| Crystal | Space group | Case | Method | Remark | Result |
|---|---|---|---|---|---|
| the reaction MoOF4* + H* → MoOF3* + HF* on Mo(110) | - | - | rev-vdW-DF2 | this method puts whole depositions too far uphill | energy change of the surface reaction, each species adsorbed on its own 1.09 eV |
| a-Si₃N₄ surface bearing 4.3 NH₂ groups and 4.3 NH groups per nm² | - | bis(ethylcyclopentadienyl)ruthenium adsorbed on a full inhibitor layer of butanal (bound by butanal → C4H8O*; 0.9 per nm²), 1.16 nm² surface unit cell | transition-state theory on HSE06-D3(BJ)//r2SCAN+rVV10 | not checked against measurements; one patch of a glass that a learned potential made; the slab has a lower form; with estimated vibrations | activation energy of non-dissociative desorption at 250 °C (Arrhenius) 1.07 eV; lg(k_des/s⁻¹), molecular desorption, T = 150 °C 5.5; lg(k_des/s⁻¹), molecular desorption, T = 250 °C 7.9; lg(k_des/s⁻¹), molecular desorption, T = 350 °C 9.6 |
| 2H-WS2 | P63/mmc | Fe on W's site | DD-RSH-CAM | this method missed its lab check | highest stable charge state 0.00 e |
| bare Cu(111) | - | reaction MoO2Cl2 → MoO2Cl* + Cl* at a full inhibitor layer of butanethiol (bound by BuSH → C4H9S* + ½ H2; 6.1 per nm²), less one molecule per cell,, 1.48 nm² cell | rev-vdW-DF2//r2SCAN+rVV10 | not checked against measurements; the inhibitors move aside, over an unknown barrier | energy of the adsorbed products relative to the separated reactants -0.70 eV |
| van der Waals stack of 3 H-phase MoTe₂ sheets in the order AbA, BaB, AbA | - | stacking written from the bottom layer up, anion sites capitalized | rev-vdW-DF2 with spin-orbit coupling | not checked against measurements | projected weight of the lowest-energy conduction band state on layer 2 from the bottom 50 %; projected weight of the lowest-energy conduction band state on layer 3 from the bottom 25 % |
| surface reaction W(CO)₆* + O* ⟶ W(CO)₅* + CO₂* on the W(110) slab | - | - | harmonic transition-state theory on rev-vdW-DF2 | this method missed its lab check on barriers; DFT didn't follow the whole path | log10 of the reverse reaction rate per site in s⁻¹ at unit coverages and 300 °C -23.5 |
| gaseous Re(OMe) | - | name: methoxorhenium | B2GP-PLYP-D3(BJ)//ωB97X-D3(BJ) | not checked against measurements | vertical ionization potential 7.33 eV; adiabatic IE 7.26 eV; vertical electron affinity EA_v 0.57 eV; electron affinity (adiabatic) 0.84 eV; vertical detachment energy (VDE) of the anion 1.07 eV |
| vitreous SiO₂ | - | one CO2 molecule, TS geometry at one supercell's bottleneck, ringed by 9 Si and 9 O atoms and centred 2.19 Å from the nearest atom of the empty host, with a closest C–O contact of 2.53 Å | r2SCAN+rVV10 | a learned potential made the glass | 7th highest harmonic frequency of the guest (host atoms fixed) 190 1/cm; 8th highest harmonic frequency of the guest (host atoms fixed) 100 1/cm |
| gas-phase DEA pathway of RuH(PF₃)₄ with RuH(PF₃)₃⁻ as the ionic fragment and PF₃ as the neutral fragment | - | - | B2GP-PLYP-D3(BJ)//ωB97X-D3(BJ) | not checked against measurements | E_th (thermochemical, 0 K) -1.18 eV |
| LuAl₂ | Fd-3m, No. 227 | 0.2 atomic percent excess aluminum | PBEsol + dilute-defect thermodynamics | the same calculation in r2SCAN missed its lab check on diffusion in compounds; a lower path may exist | total effective activation energy Q for diffusion by Lu_i at 300 °C, sum of interstitial formation and migration terms 6.84 eV |
| In₂Pt | Fm-3m, No. 225 | - | r2SCAN + Boltzmann transport | this method missed its lab check | λ_mfp at 295 K, from ρλ/ρ_e-ph 16.8 nm; current-weighted electron mean free path at 295 K 17.8 nm |
| polar o-Hf₀.₅Zr₀.₅O₂ with 18.8% of the cations replaced by Gd and 4.69% of the O sites left vacant as compensation | - | no applied stress, one quasirandom Hf₁₃Zr₁₃Gd₆O₆₁ supercell, single-domain homogeneous reversal by way of the T phase (P4_2/nmc) | r2SCAN+rVV10 | not checked against measurements; the polar phase is strongly distorted; a more distorted form of the stress-free polar phase is lower; the tetragonal structure is distorted; the reversed state isn't stable | barrier to reach the tetragonal phase 5.2 meV per formula unit |
| bare NiAl (110) substrate | - | Si atom (in Cl5Si2; bonded to 2 Cl and Si, and to Ni of the surface) of reacted Si2Cl6 (split into Cl5Si2 (on Ni) and Cl (on Al and Ni)), θ = 1.08 nm⁻² | PBEsol ΔSCF on r2SCAN+rVV10 geometries | its lab check passed, but had no case like this; other products may be lower | Fermi-referenced Si 2p3/2 XPS binding energy calibrated to a single measured peak 101.01 eV |
| zinc-blende cadmium(II) sulfide | - | W interstitial | HSE | a lower state may be missing; spin-orbit coupling matters here, and is left out; less sure for a partly filled d or f shell; this method missed its lab check | transition level (2+/4+) above E_v 0.96 eV; transition level (2+/4+) below E_c 1.15 eV; double donor level (+/2+) above E_v 1.67 eV; double donor level (+/2+) below E_c 0.44 eV |
| CHCCHCO* → CHCCH* + CO* on Rh(111) | - | - | optB88-vdW//rev-vdW-DF2 | not checked against measurements | energy change of the surface reaction, each species adsorbed on its own -0.73 eV |
| isolated neutral Be–Ta atom pair | - | lowest-lying state found, measured from the free-atom dissociation limit | scalar-relativistic PBE0 | not checked against measurements | two-body interaction energy at 0.15 Å separation 8661.3 eV; two-body interaction energy at 0.2 Å separation 4775.2 eV; two-body interaction energy at 0.25 Å separation 2892.9 eV; two-body interaction energy at 0.3 Å separation 1884.3 eV; two-body interaction energy at 0.35 Å separation 1284.1 eV; two-body interaction energy at 0.4 Å separation 898.0 eV |
| gaseous trimethylamine (NMe3) | - | N atom (bonded to 3 C), free molecule | HSE06 ΔSCF on r2SCAN+rVV10 geometries | - | N 1s core-electron binding energy (CEBE) relative to vacuum after calibration to a single measured line 404.79 eV; N 1s binding energy shift relative to N bonded to 3 H in gas-phase NH₃ -0.73 eV |
| Al(C₂H₅)F₂ on Al-terminated Al₃Ti(110) | - | - | rev-vdW-DF2 | this method missed its lab check | adsorption energy E_ads (negative = bound) -1.92 eV; E_f (vs. Al(s), CH₄(g), HF(g), H₂(g)) -3.18 eV |
| amorphous InGaZnO₄ cooled from the melt at 3 K/ps | - | O atom (bonded to 1 In, 1 Ga and 2 Zn at 1.92 to 2.17 Å), melt-quench model no. 1, without defects | r²SCAN | such values missed their lab check; a learned potential made the glass | C_Q(¹⁷O) 1.82 MHz; η (EFG) 0.58 |
| a free-standing (101) film of 4 cation layers cut from rutile (P42/mnm) GeO2 | - | bare | one-shot HSE06 on r2SCAN+rVV10 orbitals and geometries | this method missed its lab check; the k-mesh can miss a band edge | ionisation potential from the bulk valence band maximum averaged over the two faces 8.65 eV |
| wurtzite AlN alloyed with Yb at 25% of the cation sites | - | zero stress, one Al₃₆Yb₁₂N₄₈ special quasirandom structure (SQS) | r2SCAN+rVV10 | the same calculation in HSE06 missed its lab check; 4f levels left out | calculated band gap (counting any defect levels) 3.70 eV |
| Co adatom (single) on Co(0001), top layer Co_3Ni in composition | - | - | r2SCAN+rVV10 | not checked against measurements; the added element's arrangement is assumed | activation energy for adatom hopping along the easiest direction 0.152 eV |
| CH₃CH₂CH₂CH₂ adsorbed on C49 TiSi₂(021) with Si termination (a < c < b setting) | - | - | r2SCAN+rVV10//rev-vdW-DF2 | the same calculation in rev-vdW-DF2 missed its lab check | formation energy referenced to gas-phase CH₄ and H₂ 1.69 eV |
| amorphous In-Ga-Zn oxide (In:Ga:Zn = 3:2:1) | - | O atom (bonded to 1 In, 1 Ga and 1 Zn; 3.62 Å from the defect) at an O vacancy holding two H (charge 0; as two H on metals; the missing O was bonded to 2 In and 1 Zn; nearest metals In at 2.0 Å, Zn at 2.3 Å, In at 2.4 Å, Ga at 2.8 Å and Ga at 3.4 Å) | r²SCAN | not checked against measurements; a learned potential made the glass; with the core hole its sign may differ | O 1s BE shift (initial state only) vs. mean O BE of the defect-free film -0.29 eV; initial-state chemical shift of the O 1s XPS binding energy from the same atom's defect-free value 0.11 eV |